Simulation summary

HfCu2Al (P63/mmc), silicon-on-aluminum substitution, 1 in 8 by PET-MAD-S 1.6 (machine-learned potential) -> substitution energy E_sub 0.07 eV